LuZrSbO6 in P312, No. 149 was studied in vdW-DF2, where its lowest optical phonon frequency at Γ (imaginary shown as negative) equals 83.69 1/cm.